Task: estimate the r2SCAN+rVV10 result for NbCuCs2Se4 in Fddd.
Answer: isochoric specific heat at 298 K 0.258 J/(g K)

Task: estimate the HSE06+SOC result for Ag2BeSnSe4 in I-42m.
Answer: undoped conductivity over relaxation time (a, 600 K) 0.0069 ×10¹⁸ per Ω m s, undoped conductivity over relaxation time (a, 900 K) 0.12 ×10¹⁸ per Ω m s, undoped conductivity over relaxation time (c, 600 K) 0.0037 ×10¹⁸ per Ω m s and undoped conductivity over relaxation time (c, 900 K) 0.060 ×10¹⁸ per Ω m s

Task: estimate the r2SCAN result for shandite-type SnInCo3S2 (at 600 K).
Answer: lattice thermal conductivity 2.6 W/(m K), isotopically pure lattice thermal conductivity 2.6 W/(m K), lattice thermal conductivity in 100 nm grains 2.2 W/(m K), lattice thermal diffusivity 0.99 mm²/s, isochoric heat capacity 2.62 MJ/(m³ K) and heat capacity weighted anharmonic linewidth percent of frequency 3.8

Q: What does r2SCAN+rVV10 give for In2SiS3 in P-1?
A: The vibrational free energy (50 K) is 34 meV/atom, the vibrational free energy (100 K) is 27 meV/atom, the vibrational free energy (200 K) is 2 meV/atom, the vibrational free energy (298 K) is -33 meV/atom, the vibrational free energy (600 K) is -183 meV/atom and the vibrational free energy (1000 K) is -439 meV/atom.